At the HSE06//r2SCAN+rVV10 level, the reaction O(g) → O(surface) on O/H:Ge(100)-(2×1) (one H on every dimer atom, 1.6 O nm⁻²) (surface unit cell of 1.28 nm²) (remark: r2SCAN+rVV10 missed its lab check on metals; a rebuilt layer, which a real surface needn't reach) shows an average reaction energy from zero to this coverage of -5.20 eV.